{"formula": "MgO", "case": "substitutional C impurity at the O site, charge -2, Oh symmetry", "xc": "RPBE at r2SCAN's lattice", "mean C–Mg distance (defect C to 6 Mg neighbours) [angstrom]": 2.054}